Simulation summary

* C (Fd-3m), Ag on C's site, charge -1, spin 1, about C3v symmetry, nucleus: Ag with 12 C at 1.89 to 2.57 Å, part of the defect and with the most spin: r2SCAN on HSE06 geometries (remark: transition-metal guests' couplings missed their lab check; the orbital term is left out, and may be large) axial ¹⁰⁷Ag hyperfine coupling b (A∥ = a + 2b) 17.6 MHz